[r2SCAN] Pd₆TaTe [P4/mmm, No. 123], V_Pd× center (next to 8 Pd, 2 Ta and 2 Te), 32-atom cell: average outward displacement of the defect's nearest neighbors = -0.051 Å, maximum host-atom displacement = 0.112 Å
[r2SCAN] Cu₈MgY₃ [Cm, No. 8], V_Cu× center (site 1 of 4), 36-atom cell, from the pure elements: formation energy = 1.25 eV
[PBEsol] EuCoRuSi2 [I-4m2]: net spin moment = 1.35 μ_B/atom
[MACE-MPA-0 (machine-learned potential)] Al₂IrLa [R3m, No. 160], (11-20) surface plane, 10.9 Å film: γ_surf = 1.15 J m-2
[r2SCAN] SSe₂Sr₃ [P-3m1, No. 164]: harmonic average of the effective mass of holes over crystal directions = 0.535 m0
[r2SCAN] Cu₅Pd₄ [I4/mmm, No. 139]: lattice parameter a = 8.059 Å, c lattice constant = 3.641 Å, mass density = 10.44 g/cm³, nearest-neighbor distance averaged over all atoms = 2.601 Å, min. internuclear distance = 2.572 Å
[r2SCAN+rVV10] rhombohedral barium bismuthate, (11-20) surface plane, 6.2 Å film: electron affinity χ = 4.34 eV
[PBEsol] hafnium germanate (HfGeO₄) [P4/nbm, No. 125], (100) surface plane, 12.7 Å film: calculated energy gap = 3.54 eV
[r2SCAN] Al₃Ga₃N₅P [Pm, No. 6]: lattice parameter a = 5.622 Å, length of lattice vector b = 3.258 Å, c lattice constant = 8.004 Å
[HSE06] BaZn2InSn [P4/nmm], (100) surface, 4.6 Å film: WF = 3.43 eV
[PBEsol] silver aluminum sulfide (AgAlS₂) [P3m1, No. 156], C_S center (4-fold site), 1 in 18: substitution energy E_sub = 5.82 eV
[PBEsol] BaAgBiSe3 [P21/m], (010) surface, 6.4 Å film: IP = 4.56 eV
[HSE06] Al₅Co₃Ru₂ [P4/mmm, No. 123], (110) surface plane, 8.2 Å film: calculated energy gap = 0.00 eV
[LDA] NbSe₆Zr₂ [C2/m, No. 12], 2D slab, 2 layers: DOS within ~0.2 eV of EF = 0.391 states/eV per atom
[PET-MAD-S 1.6 (machine-learned potential)] CuNb₃Ru₄ [I4/mmm, No. 139]: volume = 15.1 A^3/atom
[r2SCAN] tetragonal lead titanate, Mn_Ti center, 1 in 8: substitution energy E_sub = 4.54 eV
[optB86b-vdW] S₄SnW [Pmmn, No. 59] (remark: doubtful: it includes the strain energy of another functional's geometry): formation energy = -0.46 eV per atom
[r2SCAN] C₃Mo₂Sc₂ [C2/m, No. 12], (001) surface plane, 10.3 Å film: γ_surf = 2.06 J m-2
[r2SCAN+D3(BJ)] TaPtS2Se2 [Cm], sheet, 2 layers: DOS within ~0.2 eV of EF = 0.591 states/eV per atom
[HSE06] chalcopyrite cadmium silicon phosphide, Ti_Cd center, 1 in 10: lattice parameter a = 5.692 Å, c lattice constant = 10.46 Å, average nearest-neighbor distance at the 4-coordinate dopant site = 2.515 Å, change in average atomic volume = -0.254 %
[LDA] HfZr3N2 [Amm2], (010) surface, 11.4 Å film (remark: doubtful: it includes the strain energy of another functional's geometry): γ_surf = 2.53 J m-2
[TASK] B₂Mg₂NiRh₅ [P4/mbm, No. 127], V_Ni× center, 40-atom cell: DOS within ~0.4 eV of EF = 0.530 states/eV per atom, spin polarization near the Fermi level = -31.99 %, maximum site-projected spin moment = 1.021 Bohr magnetons
[MS-PBEl] bismuth selenide (Bi₂Se₃) [R-3c, No. 167], (0001) surface plane, 13.0 Å film (remark: doubtful: it includes the strain energy of another functional's geometry): γ_surf = 0.23 J m-2
[PBEsol] ordered Sn₀.₃₇₅Si₀.₁₂₅Ge₀.₅ [Amm2, No. 38], Ge_Sn× center (next to 2 Ge and 2 Sn), 32-atom cell: DOS within ~0.4 eV of EF = 0.106 states/eV per atom
[HSE06] MgCdHg2Te4 [R3m], (11-20) surface, 9.2 Å film: nearest-neighbor distance averaged over all atoms = 2.767 Å, z_max − z_min of the slab's atomic positions = 7.516 Å, min. internuclear distance = 2.741 Å
[MS-PBEl] CoCr₂ [I4/mmm, No. 139], V_Co× center, 27-atom cell, Co-rich (remark: doubtful: it includes the strain energy of another functional's geometry): formation energy = 2.64 eV
[PET-OMat-S (machine-learned potential)] GePb₃Se₆ [Pm, No. 6] (remark: doubtful: it includes the strain energy of another functional's geometry): mixing energy relative to Ge₂Se₃ and Pb₂Se₃ in the R-3m structure = 33.28 meV per atom
[PET-OMat-S+D3(BJ) (machine-learned potential)] SSbSe [Cm, No. 8]: GH = 14.38 GPa, Hill Young's modulus EH = 37.43 GPa, highest zone-center phonon frequency of the computed cell = 358.5 cm⁻¹, mixing energy relative to SbSe₂ and SbS₂ in the C2/m structure = 11.08 meV per atom, Poisson's ratio (Voigt–Reuss–Hill average) = 0.302
[HSEsol] Re₃Ti₅ [Pmm2, No. 25]: volume = 15.3 A^3/atom
[PBEsol] AlCaMgZn₂ [I-4m2, No. 119]: DOS within ~0.4 eV of EF = 0.490 states/eV per atom
[r2SCAN] CoFeNi [P4/mmm, No. 123]: DOS within ~0.2 eV of EF = 0.763 states/eV per atom, spin polarization near the Fermi level = -67.20 %, maximum site-projected spin moment = 2.853 Bohr magnetons
[HSE06] Cs₂Pt₃Te₄ [Fmmm, No. 69], V_Cs× center, 36-atom cell, from the pure elements (remark: doubtful: it includes the strain energy of another functional's geometry): formation energy = 2.57 eV